crystal  space group  case  functional  remark  result
orthorhombic Hf<sub>3</sub>NZn (001)  Cmcm, orthorhombic  Hf-terminated, with N beneath  DFT-r2SCAN  -  work function Φ 3.55 eV
orthorhombic ClHMnO  Pnma, orthorhombic  -  r2SCAN+U+rVV10  -  E<sub>exf</sub> per unit area 26.8 meV/Å^2; E<sub>exfol</sub>/atom 71 meV/atom; ionisation energy I of the free-standing layer 5.72 eV; single-layer electron affinity 1.77 eV
tetragonal GeHf<sub>3</sub> (110)  P4<sub>2</sub>/n, tetragonal  terminated by 2 Hf, with HfGe beneath  DFT-r2SCAN  -  Hf surface-atom displacement along the outward normal, referenced to the slab center -0.30 Å
monoclinic O<sub>6</sub>Si<sub>2</sub>Ti  C2/c, monoclinic  substitutional Cl on the O site (Cl<sub>O</sub>), site 8f at 0.14 0.24 0.22  r2SCAN with HSE06 band edges  further charges may be stable  (+1/0) charge transition level above the VBM 3.52 eV; (+1/0) charge transition level below the CBM 1.70 eV
wurtzite aluminium nitride  -  substitutional Zr on the Al site neighboring a native N interstitial (Zr<sub>Al</sub>–N<sub>i</sub>)  DFT-r2SCAN  -  (+2/+1) charge transition level above the VBM 0.23 eV; (+1/0) charge transition level above the VBM 1.34 eV; (0/−2) charge transition level above the VBM 3.75 eV
ZrCuSiAs-type LaZnAsO  P4/nmm  Ni on Zn's site  DFT-HSE06  -  (0/−1) charge transition level above the VBM 0.45 eV; (0/−1) charge transition level below the CBM 0.86 eV
trigonal Ba<sub>3</sub>CdTa<sub>2</sub>O<sub>9</sub> (barium cadmium tantalate)  P-3m1, trigonal  substitutional Ho on the Cd site (Ho<sub>Cd</sub>), in the growth that favours it most  r2SCAN with HSE06 band edges  further charges may be stable  defect formation energy ΔH<sub>D</sub>,q (q = +1, E<sub>F</sub> = E<sub>V</sub>) -3.41 eV
Ruddlesden-Popper Ba<sub>3</sub>S<sub>7</sub>Zr<sub>2</sub> (001)  I4/mmm, tetragonal  S-terminated, with Ba beneath, from the bulk band edges  DFT-HSE06  -  valence band maximum below the vacuum level 4.74 eV
monoclinic F<sub>6</sub>Ga<sub>2</sub>Mn (11-1)  C2/c, monoclinic  terminated by F (out of GaF<sub>4</sub>), with Ga, GaF<sub>3</sub> (out of GaF<sub>4</sub>) and F beneath  r2SCAN+U  -  F surface-atom displacement along the outward normal, referenced to the slab center -0.72 Å
β-SrCN2  R-3m  interstitial Cu  r2SCAN with HSE06 band edges  further charges may be stable  E<sub>ZPL</sub> (hole capture, initial charge -1) 3.37 eV; Franck-Condon shift d<sub>FC</sub> for capture of a hole by a center of charge -1 1.33 eV; average phonon energy ⟨ħω⟩ for hole trapping at a defect of charge -1 29 meV; lower bound on the Huang–Rhys factor S for hole capture in charge state -1 46.7; classical barrier for nonradiative hole capture in charge state -1 0.78 eV; peak emission energy E<sub>em</sub> for hole capture at charge -1 (if radiative) 2.04 eV
AgCuTiTe3  C2/m, monoclinic  (40-1)-oriented surface, AgTe termination above Te  r2SCAN+rVV10  -  surface formation energy 0.38 J/m^2
WMo3Se4S4  P3m1  (0001) surface, ending in S over Mo, S and Se, from the bulk band edges  r2SCAN+rVV10  -  valence band maximum below the vacuum level 5.35 eV
LaGa2  P6/mmm  neutral La vacancy, La-rich  DFT-r2SCAN  -  formation enthalpy 4.26 eV
cuprite red copper oxide  -  substitutional Zn on the Cu site (Zn<sub>Cu</sub>)  DD-RSH-CAM  -  E<sub>ZPL</sub> (hole capture, initial charge 0) 1.43 eV; Franck-Condon shift d<sub>FC</sub> for capture of a hole by a center of charge 0 0.37 eV; average phonon energy ⟨ħω⟩ for hole trapping at a defect of charge 0 47 meV; classical barrier for nonradiative hole capture in charge state 0 0.75 eV; peak emission energy E<sub>em</sub> for hole capture at charge 0 (if radiative) 1.06 eV; emission FWHM at 300 K for hole capture in charge state 0 0.37 eV
delta-AuSn  P6<sub>3</sub>/mmc, hexagonal  copper dissolved at low concentration  DFT-r2SCAN  it replaces Au; with a chemical potential of -0.21 eV for the replaced atom  heat of solution ΔH<sub>sol</sub> from the pure element 0.11 eV
D019 GeMn<sub>3</sub>  -  dilute substitutional C on the Ge site (C<sub>Ge</sub>)  DFT-r2SCAN  -  solution energy referenced to the solute chemical potential at saturation 2.44 eV; change in volume on solute incorporation 4.2 Å³ per solute atom; solute magnetic moment 0.2 μB
rhombohedral ZnInGaO<sub>4</sub> (IGZO)  R3m, rhombohedral  As interstitial (As<sub>i</sub>)  r2SCAN with HSE06 band edges  -  emission FWHM at 300 K for hole capture in charge state +1 0.57 eV
Ba3MgTa2O9  P-3m1  (10-10) surface, ending in half a plane of BaMgO over 2 O, from the bulk band edges  DFT-r2SCAN  -  valence band maximum below the vacuum level 4.94 eV
monoclinic HfMg<sub>2</sub>O<sub>4</sub>  C2/m, monoclinic  substitutional F on the O site (F<sub>O</sub>), site 4i at 0.16 0 0.32  r2SCAN with HSE06 band edges  further charges may be stable  emission FWHM at 300 K for hole capture in charge state 0 0.71 eV
MgZn4Se5  P3m1  Zn vacancy, site 1b at 1/3 2/3 0.7  r2SCAN with HSE06 band edges  -  emission bandwidth at 300 K for electron capture by a center of charge -1 0.33 eV
Janus SSeSn  P3m1, trigonal  S vacancy (V<sub>S</sub>), in the growth that favours it most  r2SCAN+rVV10 with HSE06 band edges  further charges may be stable  defect formation energy at mid-gap 1.37 eV
triclinic F<sub>12</sub>MnSb<sub>2</sub>  P-1, triclinic  -  DFT-HSE06  -  theoretical monolayer band gap 4.88 eV
2H-moly disulfide  P6<sub>3</sub>/mmc, hexagonal  substitutional F on the S site (F<sub>S</sub>)  DD-RSH-CAM  -  zero-phonon line for electron capture in charge state +1 0.97 eV; d<sub>FC</sub> (electron capture, initial charge state +1) 0.35 eV; average phonon energy ⟨ħω⟩ for electron trapping at a defect of charge +1 18 meV; S (Huang–Rhys, lower bound) for e⁻ capture at q = +1 19.2; classical ΔE<sub>b</sub> for nonradiative electron capture at charge +1 0.27 eV; PL peak position for radiative electron capture by the +1 charge state 0.61 eV
SmVO3  Pnma  (100) surface, ending in 2 O over Sm, from the bulk band edges  r2SCAN+U  4f levels left out  valence band maximum below the vacuum level 4.39 eV